Computed values

bare Co(0001), reaction MoO2Cl2 → MoOCl2* + O* at a full inhibitor layer of acetylacetone (enol) (bound by Hacac → C5H7O2* + ½ H2; 2.7 per nm²), less one molecule per cell,, 1.47 nm² cell, gas at 10 Pa / transition-state theory on optB88-vdW//r2SCAN+rVV10 (remark: not checked against measurements; from a constrained structure, not a true saddle; with estimated vibrations) / log10 of the forward rate constant from the adsorbed state (s⁻¹) at 400 °C: 9.0
cubic rocksalt (B1) ZnO with 50% calcium substitution on the cation sublattice, fully relaxed, single Zn$_{24}$Ca$_{24}$O$_{48}$ SQS / PBEsol (remark: the same calculation in r2SCAN+rVV10 missed its lab check) / energy referenced to the wurtzite polymorph: -11.3 meV per formula unit